Computed values

Ga vacancy decorated with H near the Al₂O₃ on As-terminated In₀.₅Ga₀.₅As(001) interface, 5.4 Å inside the In₀.₅Ga₀.₅As from interface 1, where its top As-terminated (001) surface meets Al₂O₃ | TASK (remark: one site in one model; one charge is only metastable; includes a wider rearrangement of the stack; the same calculation in HSE06 missed its lab check) | thermodynamic charge transition level ε(+2/+1) referenced to the In₀.₅Ga₀.₅As valence band maximum: -0.02 eV | thermodynamic charge transition level ε(+2/0) referenced to the In₀.₅Ga₀.₅As valence band maximum: -0.01 eV